DFT results

(101) face of α-cristobalite (SiO2) bearing 4.9 single silanol groups per square nanometer, reaction Mo(CO)6 → Mo(CO)5* + CO, 1.63 nm² of surface per supercell; r2SCAN+rVV10; QTAIM charge of the reacting O atom at the transition state: -1.46 e; QTAIM charge of the reacting Mo atom at the transition state: 1.46 e; QTAIM charge of the reacting C atom at the transition state: 1.13 e
amorphous MoO3 with 4.1 OH per nm² (a model of molybdenum's native oxide), carrying the product of O-H* + Mo(NMe2)4 → O-Mo(NMe2)3* + HNMe2, H2 adsorbed, 1.46 nm² of surface per supercell; rev-vdW-DF2//r2SCAN+rVV10 (remark: not checked against measurements; includes a rearrangement of the surface; its electronic state is in doubt; one patch of a glass that a learned potential made; the precursor's own reaction is doubtful); non-dissociative adsorption energy (negative if bound): -0.15 eV
Ru(0001) at full monolayer H* coverage on fcc sites, reaction MoF6 → MoF5* + F*, 1.01 nm² of surface per supercell; rev-vdW-DF2//r2SCAN+rVV10 (remark: r2SCAN+rVV10 missed its lab check on barriers; the saddle may be that of another motion); ΔETS (vs. separated reactants): 1.22 eV
bare TiN(100), reaction MoCl5 → MoCl4* + Cl* at a full inhibitor layer of octylphosphonic acid (bound by OctPO3H2 → PC8H18O3* + ½ H2; 5.0 per nm²), less one molecule per cell,, 1.78 nm² cell; optB88-vdW//r2SCAN+rVV10 (remark: not checked against measurements; an unconfirmed saddle; the adsorbed precursor is ionized, so this holds only at about one per cell); ΔE‡ (from the adsorbed state): 0.57 eV
(2×1)-O/Mo(110) with 1/2 ML of O at 3-fold sites, MoO2Cl2 adsorbed on a full inhibitor layer of butanethiol (bound by BuSH → C4H9S* + ½ H2; 5.0 per nm²), 1.82 nm² of surface per supercell; transition-state theory on r2SCAN+rVV10 (remark: not checked against measurements; with estimated vibrations); Arrhenius activation energy of molecular desorption at 400 °C: 0.58 eV; log10 of the prefactor of molecular desorption in s⁻¹ at 400 °C: 16.4; log10 of the rate coefficient for molecular desorption in s⁻¹ at 250 °C: 10.8; log10 of the rate coefficient for molecular desorption in s⁻¹ at 400 °C: 12.1; log10 of the rate coefficient for molecular desorption in s⁻¹ at 550 °C: 12.8
hydroxylated h-La2O3(0001) with 10.0 OH nm⁻², reaction Ru(tmm)(CO)3 → RuC7H6O3* (in which the surface's O-H bond parts; Ru(tmm)(CO)3 = tricarbonyl(trimethylenemethane)ruthenium), 1.20 nm² supercell, gas pressure 10 Pa; transition-state theory on optB88-vdW//r2SCAN+rVV10 (remark: r2SCAN+rVV10 missed its lab check on sticking probabilities; includes a rearrangement of the surface; the product can fall back, so it assumes a further step that takes 1 s; the slab has a lower form; the surface has many forms, and lower ones may exist); log10(net TOF / s⁻¹) at 150 °C, without competing reactions: -1.7; log10(net TOF / s⁻¹) at 250 °C, without competing reactions: -4.3; log10(net TOF / s⁻¹) at 350 °C, without competing reactions: -6.0; log10(net TOF / s⁻¹) at 450 °C, without competing reactions: -7.3
bare copper(111), (1-ethyl-1,4-cyclohexadiene)(ethylbenzene)ruthenium adsorbed on a full inhibitor layer of butanethiol (bound by BuSH → C4H9S* + ½ H2; 6.1 per nm²), 1.48 nm² of surface per supercell; r2SCAN+rVV10; min. d(H···H) between adsorbate and inhibitor: 2.22 Å; height of the precursor's Ru relative to the undisturbed layer's topmost non-H atom: 4.2 Å; Bader net charge of the adsorbate: 0.00 e
a-HfO2 with a surface OH coverage of 6.7 per nm², HfCl4 adsorbed on a full inhibitor layer of pivalic acid (bound by tBuCOOH + OH* → C5H9O2* + H2O; 3.3 per nm²), 1.19 nm² supercell, gas pressure 10 Pa; transition-state theory on ωB97M-V//r2SCAN+rVV10 (remark: not checked against measurements; it binds more strongly between the inhibitors; one patch of a glass that a learned potential made; rates may be too high at low temperature; with estimated vibrations); base-10 logarithm of the equilibrium fractional coverage of the intact adsorbate at 250 °C, without reactions: -8.3